Calculated properties

formula & space group & case & functional & E$_g$ (HSE06) of the input bands (negative values indicate overlap) [eV] \\
\hline
Zr2Se3S3 & Pm & temperature: 300, bands: hse06, doping: 19 & r2SCAN's bands fitted to HSE06's (without spin-orbit coupling) & 1.12 \\